Simulation summary

At the revPBE+D3(BJ) level, In4SbP3 (P-43m, no. 215) shows a longitudinal sound velocity vl (polycrystalline) of 4.316 km/s, a polycrystalline transverse sound velocity of 2.279 km/s and a θD from the mean sound velocity of 250.5 K.
According to DFT-r2SCAN, silicon incorporated on the gallium sublattice in AlGaNP (Pmm2, no. 25) (1 of 8 replaced) has a lattice parameter a of 3.477 Å, a b-axis lattice constant of 3.548 Å, a cell parameter along the c axis of 4.876 Å, an average nearest-neighbor distance at the 4-coordinate dopant site of 2.012 Å and a change in average atomic volume of -0.600 %.
According to PBE+D3, CdLi(10-10) (R-3m, no. 166) (6.1 Å thick film) (remark: doubtful) has a density of states within about 0.2 eV of the Fermi energy of 0.480 states/eV per atom.
At the vdW-DF2 level, a neutral scandium vacancy (site 2 of 3) in AlIn2Sc3N6 (P4mm, no. 99) (supercell size: 48 atoms, reference: pure elements) (remark: doubtful: it includes the strain energy of another functional's geometry) shows a formation energy E_f of 7.2 eV.